## monoclinic Nb2Ta4C5 (C2/m), isolated Ba solute atom
r2SCAN results
heat of solution of Ba: 6.05 eV
heat of solution of Ba at saturation: 6.05 eV
change of volume by one atom of Ba: 13.7 Å³